Calculations on Mg on Sc's site in Sc2Se3 (space group Fddd) with the study of a defect (r²SCAN, against HSE06's band edges) yield a ΔHf of the defect at EF = E_VBM + Eg/2 in its most favorable growth limit of 0.20 eV.
With HSE, we obtain for orthorhombic Mg₂InAsN₄ (space group Pmn2₁, No. 31) a net magnetic moment μ of 0.00 μB/atom.